First-principles data

BaCu₂S₂ (space group P-3m1, #164) by r²SCAN → effective mass of electrons 0.58 m0
Er2UO6 (space group Immm) by r²SCAN → effective mass of electrons 3.50 m0
KTbTe₄ (space group P4/nbm, #125) by r²SCAN+rVV10 → effective mass of electrons 0.58 m0
RbKAs₂S₄ (space group C2, #5) by r²SCAN+rVV10 → effective mass of electrons 0.68 m0
Ga₃HfCl₇ (space group Cm, #8) by r²SCAN+rVV10 → effective mass of electrons 2.40 m0
C₁₄H₁₅NO₂S₂ (space group P2₁, #4) by r²SCAN+rVV10 → effective mass of electrons 19.00 m0
TlBaVS₄ (space group P2₁/m, #11) by r²SCAN+rVV10 → effective mass of electrons 1.80 m0
AgCuF6 (space group P312) by r²SCAN → effective mass of electrons 2.40 m0